First-principles data

* NaTl-type LiGa: DFT-PBEsol incompressibility 48 GPa